Computed values

Within r²SCAN, tetragonal FePt4Ni3(100) surface [I4/mmm, No. 139] (7.6-Å-thick slab) is found to have a work function of 5.12 eV.

hexagonal PdS(11-20) surface [P63/mmc, No. 194] (7.2-Å-thick slab) was studied in GGA-PBEsol, where its work function equals 5.26 eV.

A sheet of monoclinic HfTiSe3Te [Pm, No. 6] (number of layers: 2) was studied in r2SCAN+D3(BJ) (remark: doubtful), where its work function equals 5.14 eV.

Within TASK, tetragonal PtGaAl4(110) surface [I41/amd, No. 141] (8.4-Å-thick slab) is found to have a work function of 4.43 eV.

Within rMS-RPBEl, a (110) film of Mn2FeGa (ca. 8 Å thick, outermost gallium exchanged for tin) (remark: doubtful) is found to have a work function of 4.32 eV.

trigonal BaFeTeO6(11-20) surface [P312, No. 149] (7.6-Å-thick slab) was studied in GGA-PBEsol, where its work function equals 6.24 eV.

Within r2SCAN+SOC, the (001) surface of Pt2Cu [Cmcm] (9.7 Å film) is found to have a work function of 5.36 eV.

trigonal Ni2Ga2Al(11-20) surface [P-3m1, No. 164] (8.0-Å-thick slab) was studied in HISS+SOC, where its work function equals 4.86 eV.